Calculated properties

Mg3PdGa3Si2 [P-62m] by r²SCAN => real permittivity ε′ at 633 nm 3.5, absorptive part ε_2 of the complex permittivity for 633 nm light 36